Calculated properties

| Crystal | System | Functional | Remark | Result |
|---|---|---|---|---|
| cubic diamond (carbon) | substitutional magnesium, charge -1, spin 1/2, about C3v symmetry, nucleus: Mg with 12 C at 1.83 to 2.57 Å, part of the defect, 1.88 Å from the atom with the most spin | PBEsol on HSE06 geometries | not a gapped ground state in this method | ²⁵Mg nuclear quadrupole coupling constant 16.8 MHz; Voronoi atomic spin population ρ 0.067 electrons |
| monoclinic hafnia | hydrogen–magnesium defect pair (H_i–Mg_Hf), charge 0, spin 1/2, about C1 symmetry, nucleus: Mg with 6 O at 2.04 to 2.31 Å and 1 H at 2.09 Å, part of the defect, 2.56 Å from the atom with the most spin | DD-PBE0 on HSE06 geometries | this charge is never the stable one | ²⁵Mg nuclear quadrupole coupling constant -4.75 MHz; Voronoi atomic spin population ρ 0.002 electrons |
| MgO (magnesium oxide) | vacant magnesium site, charge +1, spin 3/2, about C2v symmetry, nucleus: Mg with 6 O at 2.06 to 2.13 Å, 2.12 Å from the atom with the most spin, mean of 2 alike | HSE06 | HSE06, which gave the structure, may spread the hole too far | ²⁵Mg nuclear quadrupole coupling constant -2.76 MHz; EFG asymmetry parameter η 0.33; Voronoi atomic spin population ρ -0.009 electrons; s-orbital spin population in the atom's PAW sphere -0.002 electrons; l = 1 component of the spin population in the atom's PAW sphere -0.002 electrons; d-orbital spin population in the atom's PAW sphere -0.001 electrons |
| monoclinic gallium(III) oxide | magnesium-on-gallium substitution, charge 0, spin 1/2, on the Ga site with 6 O at a mean 2.00 Å, about C1 symmetry, nucleus: Mg with 6 O at 1.98 to 2.15 Å, part of the defect, 2.15 Å from the atom with the most spin | DD-PBE0 on HSE06 geometries | - | ²⁵Mg nuclear quadrupole coupling constant 7.15 MHz; Voronoi atomic spin population ρ -0.004 electrons |